Tl2InGaTe4 [P4/nbm], temperature: 600, carriers: electrons, doping: 19
functional: phonons at Γ and the response to a field (r2SCAN+rVV10)
static permittivity, as AMSET was given it: 32.6
polar phonon's effective energy: 9 meV

SiTe2 [I-42d], temperature: 900, bands: hse06, carriers: electrons, doping: 19
functional: phonons at Γ and the response to a field (r2SCAN)
static permittivity, as AMSET was given it: 9.4
polar phonon's effective energy: 23 meV

Si2C [P4_2/ncm], temperature: 900, bands: hse06, carriers: holes, doping: 19
functional: phonons at Γ and the response to a field (r2SCAN)
static permittivity, as AMSET was given it: 10.8
polar phonon's effective energy: 93 meV

SnGeTe2 [R3m]
functional: phonons at Γ and the response to a field (r2SCAN+rVV10)
static permittivity, as AMSET was given it: 126.6
polar phonon's effective energy: 17 meV

2H-WTe2, temperature: 600, bands: hse06, carriers: electrons, doping: 19
functional: phonons at Γ and the response to a field (r2SCAN+D4)
static permittivity, as AMSET was given it: 15.0
polar phonon's effective energy: 27 meV

Te2Se [P21/c], temperature: 300, bands: hse06, carriers: holes, doping: 19
functional: phonons at Γ and the response to a field (r2SCAN)
static permittivity, as AMSET was given it: 17.1
polar phonon's effective energy: 7 meV

Ba3MgTe2S3 [P6_3/m], temperature: 600, bands: hse06, carriers: electrons, doping: 19
functional: phonons at Γ and the response to a field (r2SCAN+rVV10)
static permittivity, as AMSET was given it: 13.7
polar phonon's effective energy: 24 meV

GePoO4 [I4_1/a], temperature: 900, bands: hse06, carriers: electrons, doping: 19
functional: phonons at Γ and the response to a field (r2SCAN)
static permittivity, as AMSET was given it: 40.5
polar phonon's effective energy: 59 meV

InS [Pnnm], temperature: 300, bands: hse06, carriers: electrons, doping: 19
functional: phonons at Γ and the response to a field (r2SCAN)
static permittivity, as AMSET was given it: 13.7
polar phonon's effective energy: 32 meV

NaCu2AsSe4 [I-42m], temperature: 600, bands: hse06, carriers: holes, doping: 19
functional: phonons at Γ and the response to a field (r2SCAN)
static permittivity, as AMSET was given it: 15.2
polar phonon's effective energy: 9 meV

SrSn4Te5 [I4], temperature: 600, bands: hse06, carriers: holes, doping: 19
functional: phonons at Γ and the response to a field (r2SCAN+rVV10)
static permittivity, as AMSET was given it: 335.5
polar phonon's effective energy: 15 meV

CsInSb4 [Pnma], temperature: 300, bands: hse06, carriers: electrons, doping: 19
functional: phonons at Γ and the response to a field (r2SCAN)
static permittivity, as AMSET was given it: 11.9
polar phonon's effective energy: 11 meV